Simulation summary

With harmonic transition-state theory on r²SCAN+rVV10//rev-vdW-DF2, we obtain for the reaction Ru(tmm)(CO)3* → Ru(tmm)(CO)2* + CO* on Ru(0001) precovered with 7.5 H per nm² (1.59 nm² cell, tmm: trimethylenemethane) (remark: the same calculation in rev-vdW-DF2 missed its lab check on clean surfaces' barriers; no saddle, as the path falls straight to the products; may be too fast, as any rise to the separated fragments isn't counted) a log10 of the reaction probability per collision from the gas (300 °C, if the layer doesn't block it) of 0.0.
With harmonic transition-state theory on rev-vdW-DF2, we obtain for the reaction MoCp(CO)2(NO)* → Mo(cyclo[CCHCHCHCH])(CO)2(NO)* + H* on Mo(110) precovered with 1.1 (Cp) per nm² (supercell area of 1.75 nm²) (remark: this method missed its lab check on clean surfaces' barriers; the barrier may be too high, as the path starts above the reactants' lowest state; may be too fast, as any rise to the separated fragments isn't counted) a log10 of the reaction probability per collision from the gas (300 °C, if the layer doesn't block it) of 0.0.
With harmonic transition-state theory on rev-vdW-DF2, we obtain for the reaction RhCp(CO)2* → Rh(CO)2* + (Cp)* on Rh(111) precovered with 1.3 (Cp) per nm² (supercell area of 1.57 nm²) (remark: this method missed its lab check on clean surfaces' barriers; DFT didn't follow the whole path; may be too fast, as any rise to the separated fragments isn't counted) a log10 of the reaction probability per collision from the gas (300 °C, if the layer doesn't block it) of 0.0.